According to r²SCAN+rVV10, the CuPd(110)/tantalum nitride (001) (rock salt structure) interface has a contact angle of 61 degrees and a spacing of 2.13 Å.